crystal, space group, case, method, remark, result, observed
Cs2Na2LiBr5, C2/m, -, WC, doubtful: it includes the strain energy of another functional's geometry, formation energy referenced to the C2/m phases of Cs2Li3Br5 and Cs2Na3Br5 25.75 meV atom⁻¹, -
Pd2NiAu, R-3m, "(10-10) surface, 6.4 Å film", DFT-PBEsol, -, surface energy σ 1.7 J/m2, -
Cu3Au-type MnPt3, -, -, DFT-PBEsol, -, density of states within about 0.4 eV of the Fermi energy 0.861 states/eV per atom; near-E_F spin polarization 38.53 %; max. atomic spin moment m_s 3.778 μ_B, "ordered moment 3.72 μB (for Mn, Mn site, incompletely ordered alloy, polarized neutron diffraction)"
(100)-oriented BaGeO3 surface, "P212121, No. 19", 4.6 Å thick film, DFT-r2SCAN, -, electron affinity χ 1.4 eV, -
Mg3PtPd, -, "(001)-oriented slab, film thickness ca. 9 Å, Miller indices {110} referred to the underlying tetragonal lattice", DFT-r2SCAN, -, work function φ 4.1 eV, -
Cd2Zn2S3Se, "Fmm2, No. 42", "Cl_S center (site 2 of 2), 1 out of 12", MACE-MPA-0+D3(BJ) (machine-learned potential), -, energy of substitution 0.1 eV, -
Zr2Rh2Ag, "P4/mbm, No. 127", "Nb_Zr center, 1 out of 12", DFT-HSE06, -, energy of substitution 1.1 eV, -
YCuS2, "P21/c, No. 14", "Zr_Y center, 1 out of 8", DFT-r2SCAN, -, net spin magnetization integrated over the cell 1 μ_B; max. atomic spin moment m_s 0.504 μ_B, -
BaLaAuTe3, Cmcm, "neutral La vacancy, 36-atom cell, from the pure elements", DFT-PBEsol, -, energy of formation 5.8 eV, -
CaCu2Al2, "P4/nmm, No. 129", "N_i^{0} center, relative to the pure elements, supercell of 30 atoms", PET-MAD-S 1.6 (machine-learned potential), -, energy of formation -0.6 eV, -
Sc2TaNbO8, "P2, No. 3", "Cd_Sc center (site 2 of 2), 1 out of 4", DFT-r2SCAN, -, a 4.861 Å; b-axis lattice constant 5.750 Å; c 5.149 Å; average of the 6 shortest interatomic distances from the doping site 2.245 Å; per-atom volume change ΔV/V_0 2.392 %, -
Ag4Al3GaTe8, "P1, No. 1", -, DFT-PBEsol, -, electron effective mass m* 0.11 m0, -
Eu2SiS4, "P21/m, No. 11", "Si_S^{0} center (site 1 of 3), relative to the pure elements, supercell of 28 atoms", PET-OMat-S (machine-learned potential), -, energy of formation 3.4 eV, -
CoIn2, -, "(101)-oriented slab, ~8 Å thick, outermost Co replaced by Ni", DFT-PBEsol, doubtful, density of states within about 0.2 eV of the Fermi energy 0.727 states/eV per atom, -
In5GaAs3Sb3, "P3m1, No. 156", "In_i^{0} center, relative to the pure elements, supercell of 36 atoms", optPBE-vdW, doubtful: it includes the strain energy of another functional's geometry, energy of formation 2.0 eV, -
CaMg8Y3, "P3m1, No. 156", "C_i^{0} center, relative to the pure elements, supercell of 36 atoms", PET-OMat-S (machine-learned potential), -, energy of formation 0.7 eV, -
Sc2Cr2CSi2, "C2/m, No. 12", -, SevenNet-0 (machine-learned potential), -, average volume per atom 14 Å3/atom, -
Ti3Co2Cu3, P-62m, -, DFT-HSE06, -, calculated band gap E_g 0.0 eV, -
Na2HgSe2, I4/mmm, "Ca substituting for Na, 1 in 10", DFT-HSE06, -, calculated width of the largest electronic gap close to E_F 1.185 eV; calculated E_gap (HOMO-LUMO) 0.000 eV, -
MgY2HfO6, "R3, No. 146", "Mg_Hf^{0} center, 40-atom host supercell", DFT-r2SCAN, -, net spin magnetization integrated over the cell 2 μ_B; max. atomic spin moment m_s 0.245 μ_B, -
TaNb2Si5Ge, P1, -, DFT-r2SCAN, -, ΔE_f -0.5 eV atom⁻¹, -
InSiTe3, "P-31m, No. 162", "W_In center, 1 out of 6", r2SCAN+D3(BJ), -, net spin magnetization integrated over the cell 3.001 μ_B; max. atomic spin moment m_s 2.002 μ_B, -
AgCu9, Cmmm, "neutral Cu vacancy (site 3 of 5), 50-atom cell, Cu-rich", DFT-PBEsol, -, energy of formation 1.1 eV, -
MoSi2-type Au2Al, I4/mmm, "(101) surface, 15.6 Å film", DFT (LDA), -, work function φ 5.1 eV, -